According to r2SCAN, Mn<sub>2</sub>AlZn (P4/mmm) has a magnetic moment of 1.5 μB/atom.

At the r²SCAN+rVV10 level, MnPtS<sub>4</sub> (C2/m) shows a magnetic moment of 0.5 μB/atom.

According to LDA, ScMn2Al5 (I4/mmm) has a magnetic moment of 0.0 μB/atom.

According to r2SCAN, α-Sr2CrO4 (I4/mmm) (spins 120° spiral) has a magnetic moment of 0.0 μB/atom.

At the r2SCAN level, TiVMo<sub>2</sub>O<sub>6</sub> (R3) (+2% uniaxial deformation along [0001], cell otherwise fixed) (remark: doubtful: a control may not isolate what it is meant to, or may not be quite as described) shows a magnetic moment of 0.1 μB/atom.

According to r²SCAN+rVV10, CoRuAgCu (Pmm2) has a magnetic moment of 0.8 μB/atom.

According to PBEsol+SOC, Mn<sub>2</sub>GeBr<sub>6</sub> (P-31m) has a magnetic moment of 1.1 μB/atom.

According to PBEsol, BaYMn2O6 (P4/mmm) has a magnetic moment of 0.7 μB/atom.

At the r2SCAN level, Pb<sub>2</sub>ZnOsO<sub>6</sub> (I4/m) shows a magnetic moment of 0.2 μB/atom.

According to PBEsol+U, rutile vanadium dioxide (shear strain of +1.5% between the [001] and [100] directions) has a magnetic moment of 0.3 μB/atom.

At the PBEsol level, PuIr<sub>3</sub>B<sub>2</sub> (P6/mmm) (+2.4% biaxial strain parallel to (0001)) shows a magnetic moment of 0.9 μB/atom.

At the LDA level, MnCr<sub>2</sub>O<sub>8</sub> (P-3) (UUD spin structure) shows a magnetic moment of 0.1 μB/atom.

At the rVV10 level, YFe2CoC (P4/mmm) (remark: doubtful: the result may owe much to the strain of another method's geometry) shows a magnetic moment of 0.4 μB/atom.

At the MS-B86bl level, Cr<sub>8</sub>InGa (P4/m) shows a magnetic moment of 0.0 μB/atom.

At the r2SCAN level, NiZrGeAs (P4/nmm) shows a magnetic moment of 0.1 μB/atom.

According to r2SCAN, triiron boride (I-42m) ((100) plane strained biaxially by -3.6%, remaining dimensions unchanged) has a magnetic moment of 1.5 μB/atom.